{"formula": "Al2NP", "sg": "Cm", "xc": "r2SCAN", "remark": "doubtful: it includes the strain energy of another functional's geometry", "ΔE_f [eV/atom]": -0.86}